Calculated properties

compound & space group & theory & remark & result \\
\hline
Ga2GeSe & I-42d & OFR2 & - & hole effective mass (harmonic mean over directions) 0.090 m_0 \\
francium copper oxide (FrCuO$_2$) & Cmcm & PBEsol & doubtful & hole effective mass (harmonic mean over directions) 3.027 m_0 \\
lithium niobate-type zinc metagermanate & - & PBEsol & doubtful & hole effective mass (harmonic mean over directions) 2.504 m_0 \\
francium rubidium manganese fluoride (FrRbMnF$_6$) & F$\bar{4}$3m & r2SCAN & - & hole effective mass (harmonic mean over directions) 3.685 m_0; maximum site-projected spin moment 2.574 Bohr magnetons \\
Li4Si2Se5S & Cm & HSE06 & - & hole effective mass (harmonic mean over directions) 1.006 m_0 \\
lead cadmium tin selenide (PbCdSn$_2$Se$_4$) & C2/m & MS-PBEl & - & hole effective mass (harmonic mean over directions) 0.189 m_0 \\
HfSn$_2$SiO$_8$ & Immm & LAK & - & hole effective mass (harmonic mean over directions) 1.661 m_0 \\
Cd$_2$ZnSeTe$_2$ & I$\bar{4}$m2 & r2SCAN & - & hole effective mass (harmonic mean over directions) 0.223 m_0 \\